Simulation summary

According to r2SCAN+rVV10, LuBeGe [P-6m2, #187] has an incompressibility of 102 GPa.